## Bi2RuScO6 [P4/mmm]
r2SCAN results
total magnetic moment per atom: 0.1 μB/atom